DFT results

LDA run on monoclinic TiMo7 [C2/m, #12], under uniaxial strain of -3% in the [001] direction finished: electronic density of states near the Fermi level (within about 0.2 eV) = 0.503 states/eV per atom, axial stress under uniaxial loading (tensile positive) = -9.165 GPa
LDA+SOC run on trigonal WReS3Se [P3m1, #156] finished: electronic density of states near the Fermi level (within about 0.2 eV) = 0.410 states/eV per atom
PBEsol run on cubic AuZn [Pm-3m, #221], cell parameters taken from CuZn finished: electronic density of states near the Fermi level (within about 0.2 eV) = 0.206 states/eV per atom, average v_F = 15.07 10⁵ m/s, ħω_p (directional average) = 10.31 eV, ρ × λ (directional average) = 7.233 10⁻¹⁶ Ω m²
PBE run on hexagonal BaPt5 [P6/mmm, #191], ε_biax = +1.5% in the (0001) plane finished: electronic density of states near the Fermi level (within about 0.2 eV) = 0.680 states/eV per atom, E_strain = 4.949 meV atom⁻¹, average in-plane stress (tensile positive) = 2.734 GPa